Calculated properties

formula  space group  method  vibrational free energy (50 K) [meV/atom]  vibrational free energy (100 K) [meV/atom]  vibrational free energy (200 K) [meV/atom]  vibrational free energy (298 K) [meV/atom]  vibrational free energy (600 K) [meV/atom]  vibrational free energy (1000 K) [meV/atom]
Pd2Y3Si3  Cmcm  r2SCAN meta-GGA  33  30  12  -17  -147  -379
BiScS3  R3c  r2SCAN meta-GGA  33  29  10  -20  -153  -388
M'-type lutetium tantalate  -  r2SCAN meta-GGA  67  65  55  38  -52  -225
NiTaS5  Cmcm  r²SCAN+rVV10  44  42  30  8  -100  -301
BiN2F5  Immm  r²SCAN+rVV10  57  51  30  0.0  -132  -363
monoclinic manganese metagermanate  -  r²SCAN+U  69  67  58  42  -44  -213
silver phosphate  C2/c  r2SCAN meta-GGA  63  59  42  16  -97  -303
copper selenate  C2/c  r2SCAN meta-GGA  73  71  61  43  -45  -216